{"compound": "4Hb-TaS2", "system": "Zn_Ta center (site 2 of 2), sublattice concentration 1/12", "method": "r2SCAN+D3(BJ)", "substitution energy [eV]": 3.6}
{"compound": "Co1 O6 Sr2 Ta1", "space_group": "Fm-3m, no. 225", "system": "Ir_Co center, sublattice concentration 1/4", "method": "GGA-PBEsol", "remark": "doubtful", "substitution energy [eV]": 3.2}
{"compound": "HfRh6Ge3P", "space_group": "P-6m2", "system": "Sn substituting for Ge, 1 in 9", "method": "GGA-PBEsol", "substitution energy [eV]": 0.9}
{"compound": "Cr1 S4 Se2 V2", "space_group": "P3m1, no. 156", "system": "P_Se center (site 2 of 2), sublattice concentration 1/8", "method": "BEEF-vdW", "remark": "doubtful", "substitution energy [eV]": 1.0}
{"compound": "Al1 Ge1 La1", "space_group": "P6_3/mmc, no. 194", "system": "In_Al center, sublattice concentration 1/12", "method": "GGA-PBEsol", "substitution energy [eV]": 0.4}
{"compound": "Ba4 Ca3 Sr1", "space_group": "P4/mmm, no. 123", "system": "Na_Sr center, sublattice concentration 1/4", "method": "optB88-vdW", "substitution energy [eV]": -0.1}
{"compound": "alpha-PbO2-type SnO2", "space_group": "Pbcn, no. 60", "system": "Ca_Sn center, sublattice concentration 1/8", "method": "r2SCAN+rVV10", "substitution energy [eV]": 2.2}
{"compound": "tetragonal FeSi2", "system": "Al_Si center, sublattice concentration 1/36", "method": "GGA-PBEsol", "substitution energy [eV]": 0.0}
{"compound": "Ga1 N1 O1 Zn1", "space_group": "Pca2_1, no. 29", "system": "Ti_Ga center, sublattice concentration 1/8", "method": "r²SCAN", "remark": "doubtful", "substitution energy [eV]": -1.3}
{"compound": "Ge2SiN4", "space_group": "I41/amd", "system": "Ga substituting for Ge, 1 in 8", "method": "r²SCAN", "substitution energy [eV]": 0.9}
{"compound": "TiNb2Mo3", "space_group": "P4/mmm", "system": "Cr substituting for Nb, 1 in 8", "method": "BEEF-vdW", "substitution energy [eV]": 0.6}
{"compound": "Ba1 Ge2 Pt1 Sn1", "space_group": "I4mm, no. 107", "system": "Ag_Pt center, sublattice concentration 1/5", "method": "DFT-LDA", "remark": "doubtful: it includes the strain energy of another functional's geometry", "substitution energy [eV]": 1.4}